Simulation summary

Q: What does r2SCAN+rVV10 give for Rh(001) on Ca-terminated CaZrO3(010) (orthorhombic perovskite type)?
A: The spacing is 2.29 Å.

Task: estimate the r2SCAN+rVV10 result for a Pnma SrNbO3(101)/Fm-3m SrO(100) junction.
Answer: shortest distance across 2.26 Å and interface dipole 1.44 eV

Q: What does r2SCAN+rVV10 with HSE06 band edges give for a bilayer with Mo0.5W0.5Te2 on top of WS2?
A: The electron barrier from the lower sheet into the upper is 0.151 eV.

Task: estimate the DFT-r2SCAN result for W6RuC7 (P-6m2) (partner: Ni(001)).
Answer: work of adhesion to Ni(001) by r2SCAN 5.84 J/m² and wetting ratio with Ni(001) by r2SCAN 1.14

Task: estimate the r2SCAN+rVV10 result for hexagonal Ti2SnO (P6_3/mmc) (partner: Al(111), face: (0 0 1)).
Answer: work of adhesion to Al(111) by r2SCAN+rVV10 3.43 J/m² and wetting ratio with Al(111) by r2SCAN+rVV10 1.56

Q: What does DFT-r2SCAN give for tetragonal Ta2Ga (I4/mmm)?
A: The volume is 17.0 Å³ per atom.

Task: estimate the r2SCAN+rVV10 with HSE06 band edges result for P4_2/mnm RuO2(100) deposited on Fm-3m CdF2(110) (remark: this method failed a lab check: a barrier's change between two metals on one substrate).
Answer: electron barrier 0.312 eV and hole barrier 4.91 eV

Q: What does r2SCAN+rVV10 with HSE06 band edges give for Fm-3m SrF2(111) on R-3m RbLuSe2(0001)?
A: The valence offset (film less substrate) is -7.04 eV and the conduction offset (film less substrate) is -0.624 eV.